First-principles data

With a collision-limit estimate on ωB97M(2)//PBE0-D3(BJ), we obtain for the gas-phase reaction BMe3(PMe3) → BMe3 + PMe3 (remark: not checked against measurements; at the collision or kT/h limit) an upper limit of log10 k∞ (k∞ in s⁻¹) at 400 °C of 13.1.
Calculations on the gas-phase reaction Ga(iPr-fmd) → Ga + iPr-fmd (iPr-fmd: N,N'-diisopropylformamidinato) with a collision-limit estimate on PBE0-D3(BJ) (remark: not checked against measurements) yield an upper limit of log10 k∞ (k∞ in s⁻¹) at 200 °C of -21.0, an upper limit of log10 k∞ (k∞ in s⁻¹) at 300 °C of -14.3 and an upper limit of log10 k∞ (k∞ in s⁻¹) at 400 °C of -9.6.
Calculations on the gas-phase reaction Si(NMe2)3(iPr-amd) → Si(NMe2)3 + iPr-amd (iPr-amd: N,N'-diisopropylacetamidinato) with a collision-limit estimate on ωB97M(2)//PBE0-D3(BJ) (remark: not checked against measurements) yield an upper limit of log10 k∞ (k∞ in s⁻¹) at 200 °C of -22.7, an upper limit of log10 k∞ (k∞ in s⁻¹) at 300 °C of -14.9 and an upper limit of log10 k∞ (k∞ in s⁻¹) at 400 °C of -9.3.
With a collision-limit estimate on ωB97M(2)//PBE0-D3(BJ), we obtain for the gas-phase reaction SnMe2(OH)2 → SnMe2(OH) + OH (remark: not checked against measurements) an upper limit of log10 k∞ (k∞ in s⁻¹) at 200 °C of -26.4, an upper limit of log10 k∞ (k∞ in s⁻¹) at 300 °C of -18.6 and an upper limit of log10 k∞ (k∞ in s⁻¹) at 400 °C of -13.2.